First-principles data

Compound & Space group & Case & Method & Remark & Result \\
\hline
Zr$_{4}$Si$_{7}$Ge & Cm & - & PBEsol & - & electronic density of states near the Fermi level (within about 0.4 eV) 0.281 states/eV per atom; Hill shear modulus 99.23 GPa; VRH Young's modulus 238.5 GPa; Γ-point frequency of the computational cell's topmost phonon branch 425.4 1/cm; mixing enthalpy with respect to Cmcm ZrSi$_{2}$ and Cmcm ZrGe$_{2}$ 8.266 meV atom⁻¹; Hill-averaged Poisson ratio 0.202 \\
CrHfAs$_{2}$ & P-3m1 & +1% equibiaxial strain in (0001) & HSE06 & - & electronic density of states near the Fermi level (within about 0.4 eV) 0.346 states/eV per atom; largest local spin magnetic moment μ$_{spin}$ 3.414 μ_B; total energy per atom referenced to zero strain 2.190 meV atom⁻¹; direction-averaged in-plane stress σ$_{ip}$ (positive for tension) 1.857 GPa \\
Ta$_{2}$Nb$_{2}$S$_{7}$Se & P3m1 & - & r2SCAN & - & electronic density of states near the Fermi level (within about 0.4 eV) 0.497 states/eV per atom \\
Sr$_{2}$Pd$_{2}$Au$_{2}$Si$_{3}$Ge & C2 & - & PBEsol & - & electronic density of states near the Fermi level (within about 0.4 eV) 0.444 states/eV per atom; Hill shear modulus 43.15 GPa; VRH Young's modulus 113.0 GPa; Γ-point frequency of the computational cell's topmost phonon branch 350.8 1/cm; mixing enthalpy with respect to I-4m2 SrPdAuSi$_{2}$ and I-4m2 SrPdAuGe$_{2}$ -1.825 meV atom⁻¹; Hill-averaged Poisson ratio 0.309 \\
Mg6Ga3Si2Ge & C2 & -2.4% biaxial strain in the (001) plane & HSE06 & - & electronic density of states near the Fermi level (within about 0.4 eV) 0.165 states/eV per atom; total energy per atom referenced to zero strain 10.62 meV atom⁻¹; direction-averaged in-plane stress σ$_{ip}$ (positive for tension) -3.556 GPa \\
Hf$_{4}$GaPbAs$_{6}$ & I-42m & - & LDA & - & electronic density of states near the Fermi level (within about 0.4 eV) 0.388 states/eV per atom \\
Co$_{3}$RhSi$_{8}$ & Pm-3m & - & r2SCAN+rVV10 & - & electronic density of states near the Fermi level (within about 0.4 eV) 0.302 states/eV per atom \\
LaGaAl & Amm2 & - & LAK & - & electronic density of states near the Fermi level (within about 0.4 eV) 0.512 states/eV per atom \\
TiNbWAl & I4/mmm & - & rMS-RPBEl & - & electronic density of states near the Fermi level (within about 0.4 eV) 0.593 states/eV per atom; mixing enthalpy with respect to P4/mmm Ti$_{2}$WAl and P4/mmm Nb$_{2}$WAl -23.98 meV atom⁻¹ \\
Ca$_{3}$W$_{2}$N$_{6}$ & I4/mmm & - & OFR2 & - & electronic density of states near the Fermi level (within about 0.4 eV) 0.091 states/eV per atom \\
Ti$_{3}$TaSe$_{6}$Te$_{2}$ & P2/m & - & r2SCAN+rVV10 & - & electronic density of states near the Fermi level (within about 0.4 eV) 0.431 states/eV per atom \\
LaCo$_{2}$Si$_{2}$ & Fmmm & - & HSE06 & - & electronic density of states near the Fermi level (within about 0.4 eV) 0.294 states/eV per atom; Γ-point frequency of the computational cell's topmost phonon branch 393.3 1/cm \\
FeCo$_{2}$In$_{4}$ & I4/mmm & - & LDA (VWN) & doubtful & electronic density of states near the Fermi level (within about 0.4 eV) 0.801 states/eV per atom; spin polarization around the Fermi energy -19.91 %; largest local spin magnetic moment μ$_{spin}$ 1.689 μ_B \\
Ti$_{3}$Pt & Pm-3n & - & HISS & - & electronic density of states near the Fermi level (within about 0.4 eV) 0.804 states/eV per atom \\
AgAuNi10 & C2/m & - & PBEsol & - & electronic density of states near the Fermi level (within about 0.4 eV) 1.514 states/eV per atom; spin polarization around the Fermi energy -60.19 %; Hill shear modulus 83.36 GPa; VRH Young's modulus 220.7 GPa; Γ-point frequency of the computational cell's topmost phonon branch 290.7 1/cm; largest local spin magnetic moment μ$_{spin}$ 0.592 μ_B \\
Ge$_{2}$Sn$_{3}$Si$_{2}$C & Amm2 & - & HSE06 & - & electronic density of states near the Fermi level (within about 0.4 eV) 0.187 states/eV per atom; Γ-point frequency of the computational cell's topmost phonon branch 525.5 1/cm \\
CrAu3 & Pm-3m & - & PBEsol+SOC & not the ground state & electronic density of states near the Fermi level (within about 0.4 eV) 0.491 states/eV per atom; largest local spin magnetic moment μ$_{spin}$ 3.655 μ_B; maximum absolute local orbital moment 0.006 μ_B \\
Sn2S2SeTe & P1 & - & rVV10 & - & electronic density of states near the Fermi level (within about 0.4 eV) 0.275 states/eV per atom; Γ-point frequency of the computational cell's topmost phonon branch 266.7 1/cm \\
La$_{2}$Ti$_{4}$PdRh$_{3}$ & Amm2 & - & r2SCAN & - & electronic density of states near the Fermi level (within about 0.4 eV) 0.860 states/eV per atom; Γ-point frequency of the computational cell's topmost phonon branch 303.2 1/cm; mixing enthalpy with respect to I4/mmm LaTi$_{2}$Rh$_{2}$ and I4/mmm LaTi$_{2}$Pd$_{2}$ -10.93 meV atom⁻¹ \\
Y6Pd2LiHg3 & I4mm & - & BLYP & - & electronic density of states near the Fermi level (within about 0.4 eV) 0.794 states/eV per atom \\
TaNb$_{2}$Al$_{9}$ & Fmmm & - & WC & - & electronic density of states near the Fermi level (within about 0.4 eV) 0.172 states/eV per atom \\
Y$_{6}$NiPdAg$_{4}$ & C2/m & - & LDA (VWN) & - & electronic density of states near the Fermi level (within about 0.4 eV) 0.745 states/eV per atom \\
Ni9CdIn2 & P-3m1 & on the lattice of Pt9CdIn2 & LDA & - & electronic density of states near the Fermi level (within about 0.4 eV) 1.752 states/eV per atom; spin polarization around the Fermi energy -40.56 %; largest local spin magnetic moment μ$_{spin}$ 0.353 μ_B \\
Fe$_{8}$CoNi$_{3}$ & C2/m & - & HSE12s & - & electronic density of states near the Fermi level (within about 0.4 eV) 0.239 states/eV per atom; spin polarization around the Fermi energy -8.12 %; largest local spin magnetic moment μ$_{spin}$ 3.496 μ_B \\
Li$_{3}$CaRu$_{2}$Ga$_{6}$ & R3m & - & SOGGA & - & electronic density of states near the Fermi level (within about 0.4 eV) 0.417 states/eV per atom; mixing enthalpy with respect to R-3m Ca$_{2}$RuGa$_{3}$ and R-3m Li$_{2}$RuGa$_{3}$ 2.787 meV atom⁻¹ \\
RhPdNi$_{2}$Ge$_{2}$ & P4mm & - & r2SCAN & - & electronic density of states near the Fermi level (within about 0.4 eV) 0.408 states/eV per atom \\
HfTa$_{3}$Nb$_{2}$C$_{6}$ & P3m1 & - & AM05 & - & electronic density of states near the Fermi level (within about 0.4 eV) 0.306 states/eV per atom \\
Pd$_{2}$B & Pnnm & - & r2SCAN & - & electronic density of states near the Fermi level (within about 0.4 eV) 0.257 states/eV per atom \\
Ti$_{10}$CdIn & C2/m & [100] axis strained by -3%, remaining dimensions unchanged & PBEsol & - & electronic density of states near the Fermi level (within about 0.4 eV) 1.297 states/eV per atom; total energy per atom referenced to zero strain 6.984 meV atom⁻¹; σ (uniaxial, tension positive) -4.350 GPa \\
Lu3Bi2SbO6 & C2/m & - & optB86b-vdW & doubtful & electronic density of states near the Fermi level (within about 0.4 eV) 0.182 states/eV per atom \\
MgLaY & I4mm & +2.25% shear strain between [110] and [001] & OFR2 & - & electronic density of states near the Fermi level (within about 0.4 eV) 1.243 states/eV per atom \\
CoNi$_{2}$Fe$_{3}$ & C2/m & - & LDA & - & electronic density of states near the Fermi level (within about 0.4 eV) 1.377 states/eV per atom; spin polarization around the Fermi energy 6.15 %; largest local spin magnetic moment μ$_{spin}$ 2.292 μ_B \\